DFT results

Within HSE06-D3(BJ)//r²SCAN+rVV10, the reaction Zr* + 4 F* + 2 Hhfac(g) → Zr vacancy + ZrF2(hfac)2(g) + 2 HF(g) at a top Zr atom (originally bonded to 6 F; already out on the surface, 6.4 Å from its lattice site) on fluorinated (-111) facet of m-ZrO2 carrying 18.0 F per square nanometre (restructured surface, 1.33 nm² supercell) (remark: r2SCAN+rVV10 missed its lab check on which materials etch; the last uptake includes an O atom's return to its site; the surface has many rebuilt forms, and lower ones may exist; the surface is metastable, as it has a lower form) is found to have an overall reaction energy per removed atom of 2.11 eV.
Within r2SCAN, the Al–H complex (Al_{Zn}–H_{i}) in zincblende ZnS (charge 0, C3v symmetry, local vibrational mode: the highest of 5, mainly a stretch of Al-H) is found to have a fractional contribution of the defect's hydrogen atom to the kinetic energy of the mode of 0.98, a fractional contribution of the defect's aluminum atom to the kinetic energy of the mode of 0.02 and a displacement angle θ relative to ⟨111⟩ (defect H) of 0 deg.